{"formula": "rhombohedral MgPd5", "sg": "R32", "case": "nickel-on-palladium substitution (next to 2 Mg and 10 Pd), on 1 of 20 sublattice sites", "xc": "DFT (r2SCAN)", "D(E) averaged from about 0.4 eV below to about 0.4 eV above EF [states/eV per atom]": 1.066, "spin polarization near the Fermi level [%]": -14.13, "total magnetic moment per cell [μB]": 2.485, "largest atomic spin magnetic moment [μB]": 1.133}